First-principles data

formula  space group  case  method  remark  result
OsAl  Pm-3m, no. 221  free-standing [110] nanowire (d = 0.45 nm), Al3Os2 per period, 5 atoms in total  RPBE on rescaled r2SCAN geometries  partly reconstructed from the ideal cut  maximum magnetic moment per atomic site 0.18 Bohr magnetons; lowest signed atom-resolved magnetic moment (positive along the largest moment) 0.01 Bohr magnetons; net total of the atom-resolved magnetic moments (5-atom cell) 0.29 Bohr magnetons
Cu  Fm-3m, no. 225  cleavage along a (111) plane doped with Mn at Cu sites, Mn areal density 9.04 nm⁻², i.e. 1 per 2 in-plane primitive cells, uncharged cell, interlayer spacing 2.06 Å at the cut  r2SCAN  -  maximum local magnetic moment at a rigid opening of 2.2 Å 3.75 Bohr magnetons; maximum atomic moment m_max in the large-separation limit of rigid cleavage 3.76 Bohr magnetons
Nb3Al  Pm-3n  free-standing 0.92 nm diameter [110] nanowire, 28 atoms per repeat, as Al7Nb21  r2SCAN  magnetic here, unlike the bulk, perhaps spuriously; functionals differ widely on its moments  maximum magnetic moment per atomic site 0.29 Bohr magnetons; lowest signed atom-resolved magnetic moment (positive along the largest moment) -0.20 Bohr magnetons; net total of the atom-resolved magnetic moments (28-atom cell) 0.76 Bohr magnetons
W2N  I41/amd, no. 141  free-standing [100] nanowire (d = 0.57 nm), W6N3 per period, 9 atoms in total  PBEsol on rescaled r2SCAN geometries  partly reconstructed from the ideal cut  maximum magnetic moment per atomic site 0.16 Bohr magnetons; lowest signed atom-resolved magnetic moment (positive along the largest moment) -0.01 Bohr magnetons; net total of the atom-resolved magnetic moments (9-atom cell) 0.44 Bohr magnetons
Ir  Fm-3m  cleavage through a sheet of Fe on Ir sites in the (111) plane, 3.91 Fe per nm² or 1 per 4 primitive cells of the plane, neutral cell, cut between atomic planes 2.22 Å apart  r2SCAN  -  maximum atomic moment m_max in the large-separation limit of rigid cleavage 3.38 Bohr magnetons
Re  P63/mmc, no. 194  free-standing [0001] nanowire (d = 0.74 nm), 13 atoms per unit cell  RPBE on rescaled r2SCAN geometries  -  maximum magnetic moment per atomic site 0.22 Bohr magnetons; lowest signed atom-resolved magnetic moment (positive along the largest moment) -0.07 Bohr magnetons; net total of the atom-resolved magnetic moments (13-atom cell) 1.40 Bohr magnetons
RhSi  Pnma  free-standing 0.46 nm thick (010) film, 3 atomic layers  r2SCAN  magnetic here, unlike the bulk, perhaps spuriously; functionals differ widely on its moments  maximum magnetic moment per atomic site 0.31 Bohr magnetons; lowest signed atom-resolved magnetic moment (positive along the largest moment) 0.00 Bohr magnetons; net total of the atom-resolved magnetic moments (12-atom cell) 1.28 Bohr magnetons
Al3Ir  P63/mmc, no. 194  unsupported (0001) film with a thickness of 0.77 nm, made, 6 atomic layers, Al termination on both faces, as-cut d12 = 1.32 Å to the mixed Al/Ir subsurface layer  PBEsol on rescaled r2SCAN geometries  -  maximum magnetic moment per atomic site 0.09 Bohr magnetons; lowest signed atom-resolved magnetic moment (positive along the largest moment) -0.09 Bohr magnetons; net total of the atom-resolved magnetic moments (8-atom cell) 0.00 Bohr magnetons
Ta2N  P-3m1, no. 164  unsupported (10-10) film with a thickness of 1.24 nm, made, 14-layer slab, Ta-terminated on both sides, outermost Ta–Ta interlayer spacing 0.89 Å before relaxation  r2SCAN  magnetic here, unlike the bulk, perhaps spuriously; functionals differ widely on its moments  maximum magnetic moment per atomic site 0.23 Bohr magnetons; lowest signed atom-resolved magnetic moment (positive along the largest moment) 0.00 Bohr magnetons; net total of the atom-resolved magnetic moments (14-atom cell) 0.54 Bohr magnetons
Ni  Fm-3m, no. 225  unsupported (111) film with a thickness of 0.8 nm, made, 4-atomic-layer-thick film  PBEsol  -  maximum magnetic moment per atomic site 0.67 Bohr magnetons; lowest signed atom-resolved magnetic moment (positive along the largest moment) 0.66 Bohr magnetons; net total of the atom-resolved magnetic moments (4-atom cell) 2.66 Bohr magnetons
TiSi2  Cmcm, no. 63  free-standing [100] nanowire (d = 1.36 nm), Ti12Si24 per period, 36 atoms in total  RPBE on rescaled r2SCAN geometries  functionals differ widely on its moments; its moments gain little, and may vanish with more k-points  maximum magnetic moment per atomic site 0.12 Bohr magnetons; lowest signed atom-resolved magnetic moment (positive along the largest moment) 0.00 Bohr magnetons; net total of the atom-resolved magnetic moments (36-atom cell) 0.33 Bohr magnetons
TiAl  P4/mmm, no. 123  unsupported (111) film with a thickness of 2.31 nm, made, 10-atomic-layer film, indexed in the four-atom cell setting  r2SCAN  a lower magnetic state may have been missed; magnetic here, unlike the bulk, perhaps spuriously; functionals differ widely on its moments  maximum magnetic moment per atomic site 1.11 Bohr magnetons; lowest signed atom-resolved magnetic moment (positive along the largest moment) -0.28 Bohr magnetons; net total of the atom-resolved magnetic moments (20-atom cell) 2.34 Bohr magnetons
Al2O3  R-3c, no. 167  cleavage along a (01-12) plane doped with Si at Al sites, corundum-type structure, 2.05 Si per nm² or 1 per 2 primitive cells of the plane, neutral cell, cut between atomic planes 1.35 Å apart, with O outermost on both sides  r2SCAN  -  maximum local magnetic moment at a rigid opening of 0.25 Å 0.38 Bohr magnetons; maximum local magnetic moment at a rigid opening of 0.38 Å 0.37 Bohr magnetons; maximum local magnetic moment at a rigid opening of 0.45 Å 0.37 Bohr magnetons; maximum local magnetic moment at a rigid opening of 0.65 Å 0.36 Bohr magnetons; maximum local magnetic moment at a rigid opening of 0.9 Å 0.35 Bohr magnetons; maximum local magnetic moment at a rigid opening of 1.4 Å 0.32 Bohr magnetons
Al3Hf  I4/mmm  free-standing 0.77 nm diameter [001] nanowire, D022 structure, 24 atoms per repeat, as Al18Hf6  r2SCAN  partly reconstructed from the ideal cut; magnetic here, unlike the bulk, perhaps spuriously; functionals differ widely on its moments; its moments gain little, and may vanish with more k-points  maximum magnetic moment per atomic site 0.14 Bohr magnetons; lowest signed atom-resolved magnetic moment (positive along the largest moment) 0.00 Bohr magnetons; net total of the atom-resolved magnetic moments (24-atom cell) 0.52 Bohr magnetons
AlN  P63mc, no. 186  decohesion between adjacent (10-14) planes, wurtzite, fracture between planes separated by 0.38 Å, exposing Al on both cleaved faces  r2SCAN  -  maximum local magnetic moment at a rigid opening of 1.9 Å 0.37 Bohr magnetons; maximum local magnetic moment at a rigid opening of 2.6 Å 0.48 Bohr magnetons; maximum local magnetic moment at a rigid opening of 3.6 Å 0.56 Bohr magnetons